Simulation summary

monoclinic Ag8Sn3 in C2/m, monoclinic, (100)-oriented surface, 9.1 Å thick layer by PET-MAD-S 1.6 (machine-learned potential) -> E_surf 0.87 J m⁻²
orthorhombic Sr2LaF8 in Immm, orthorhombic, (001)-oriented surface, 6.1 Å thick layer by HSE06 hybrid DFT (remark: doubtful: it includes the strain energy of another functional's geometry) -> E_surf 0.65 J m⁻²